Computed values

- Al15Sc2Li3 [#166]: r2SCAN meta-GGA middle principal plasma frequency normalised by the highest 1, integrated solar absorptance A_sol of an optically flat surface 28 %, daylight transmittance at a film thickness of 10 nm 11 %, LSPR quality factor −ε′/ε″ (λ = 532 nm) 0.58, optical reflectivity at a wavelength of 532 nm 72 %, difference in reflectivity between polarization directions at a wavelength of 532 nm 1 points
- Cu21OTe16 [Pm]: r2SCAN meta-GGA middle principal plasma frequency normalised by the highest 0.92, integrated solar absorptance A_sol of an optically flat surface 53 %, daylight transmittance at a film thickness of 10 nm 65 %, LSPR quality factor −ε′/ε″ (λ = 633 nm) 0.00, optical reflectivity at a wavelength of 633 nm 24 %, difference in reflectivity between polarization directions at a wavelength of 633 nm 12 points
- Al4Ga4Cu3Ni [#215]: r2SCAN meta-GGA middle principal plasma frequency normalised by the highest 1, integrated solar absorptance A_sol of an optically flat surface 26 %, daylight transmittance at a film thickness of 10 nm 44 %, LSPR quality factor −ε′/ε″ (λ = 633 nm) 0.77, optical reflectivity at a wavelength of 633 nm 56 %, difference in reflectivity between polarization directions at a wavelength of 633 nm 0 points
- GaHf4C2 [#63]: r2SCAN meta-GGA middle principal plasma frequency normalised by the highest 0.69, integrated solar absorptance A_sol of an optically flat surface 52 %, daylight transmittance at a film thickness of 10 nm 33 %, LSPR quality factor −ε′/ε″ (λ = 633 nm) 0.00, optical reflectivity at a wavelength of 633 nm 43 %, difference in reflectivity between polarization directions at a wavelength of 633 nm 8 points
- TaC [#194]: r2SCAN+rVV10 middle principal plasma frequency normalised by the highest 1, integrated solar absorptance A_sol of an optically flat surface 36 %, daylight transmittance at a film thickness of 10 nm 28 %, LSPR quality factor −ε′/ε″ (λ = 633 nm) 0.72, optical reflectivity at a wavelength of 633 nm 69 %, difference in reflectivity between polarization directions at a wavelength of 633 nm 6 points
- SnSbAs [P4/nmm]: r2SCAN+rVV10 middle principal plasma frequency normalised by the highest 0.71, integrated solar absorptance A_sol of an optically flat surface 16 %, daylight transmittance at a film thickness of 10 nm 12 %, LSPR quality factor −ε′/ε″ (λ = 633 nm) 1.29, optical reflectivity at a wavelength of 633 nm 82 %, difference in reflectivity between polarization directions at a wavelength of 633 nm 7 points
- AlZn2CuPd2 [#19]: r2SCAN meta-GGA middle principal plasma frequency normalised by the highest 0.96, integrated solar absorptance A_sol of an optically flat surface 32 %, daylight transmittance at a film thickness of 10 nm 32 %, LSPR quality factor −ε′/ε″ (λ = 800 nm) 0.96, optical reflectivity at a wavelength of 800 nm 72 %, difference in reflectivity between polarization directions at a wavelength of 800 nm 27 points
- MoTi3C3 [#63]: r2SCAN meta-GGA middle principal plasma frequency normalised by the highest 0.85, integrated solar absorptance A_sol of an optically flat surface 46 %, daylight transmittance at a film thickness of 10 nm 25 %, LSPR quality factor −ε′/ε″ (λ = 633 nm) 0.00, optical reflectivity at a wavelength of 633 nm 49 %, difference in reflectivity between polarization directions at a wavelength of 633 nm 5 points
- Ga4InMg2 [#139]: r2SCAN meta-GGA middle principal plasma frequency normalised by the highest 1, integrated solar absorptance A_sol of an optically flat surface 31 %, daylight transmittance at a film thickness of 10 nm 9 %, LSPR quality factor −ε′/ε″ (λ = 300 nm) 1.85, optical reflectivity at a wavelength of 300 nm 78 %, difference in reflectivity between polarization directions at a wavelength of 300 nm 3 points
- B1 YTe: r2SCAN meta-GGA middle principal plasma frequency normalised by the highest 1, integrated solar absorptance A_sol of an optically flat surface 42 %, daylight transmittance at a film thickness of 200 nm 1 %, LSPR quality factor −ε′/ε″ (λ = 555 nm) 0.27, optical reflectivity at a wavelength of 555 nm 29 %, difference in reflectivity between polarization directions at a wavelength of 555 nm 0 points
- AuCu4Tb [#216]: r2SCAN meta-GGA middle principal plasma frequency normalised by the highest 1, integrated solar absorptance A_sol of an optically flat surface 39 %, daylight transmittance at a film thickness of 10 nm 23 %, LSPR quality factor −ε′/ε″ (λ = 633 nm) 0.00, optical reflectivity at a wavelength of 633 nm 39 %, difference in reflectivity between polarization directions at a wavelength of 633 nm 0 points
- ZrHf4N6 [#63]: r2SCAN meta-GGA middle principal plasma frequency normalised by the highest 0.66, integrated solar absorptance A_sol of an optically flat surface 58 %, daylight transmittance at a film thickness of 10 nm 73 %, LSPR quality factor −ε′/ε″ (λ = 633 nm) 0.00, optical reflectivity at a wavelength of 633 nm 27 %, difference in reflectivity between polarization directions at a wavelength of 633 nm 10 points
- HgMg5Si [#123]: r2SCAN meta-GGA middle principal plasma frequency normalised by the highest 1, integrated solar absorptance A_sol of an optically flat surface 39 %, daylight transmittance at a film thickness of 10 nm 12 %, LSPR quality factor −ε′/ε″ (λ = 300 nm) 1.51, optical reflectivity at a wavelength of 300 nm 73 %, difference in reflectivity between polarization directions at a wavelength of 300 nm 4 points
- Hg7Se2 [#115]: r2SCAN+rVV10 middle principal plasma frequency normalised by the highest 1, integrated solar absorptance A_sol of an optically flat surface 44 %, daylight transmittance at a film thickness of 10 nm 29 %, LSPR quality factor −ε′/ε″ (λ = 633 nm) 0.06, optical reflectivity at a wavelength of 633 nm 54 %, difference in reflectivity between polarization directions at a wavelength of 633 nm 10 points
- Nb2ON2F [#12]: r2SCAN meta-GGA middle principal plasma frequency normalised by the highest 0.23, integrated solar absorptance A_sol of an optically flat surface 70 %, daylight transmittance at a film thickness of 10 nm 77 %, LSPR quality factor −ε′/ε″ (λ = 633 nm) 0.00, optical reflectivity at a wavelength of 633 nm 24 %, difference in reflectivity between polarization directions at a wavelength of 633 nm 14 points
- Pd4Mg4LiGeSb3 [#25]: r2SCAN+rVV10 middle principal plasma frequency normalised by the highest 0.58, integrated solar absorptance A_sol of an optically flat surface 51 %, daylight transmittance at a film thickness of 10 nm 41 %, LSPR quality factor −ε′/ε″ (λ = 633 nm) 0.00, optical reflectivity at a wavelength of 633 nm 36 %, difference in reflectivity between polarization directions at a wavelength of 633 nm 4 points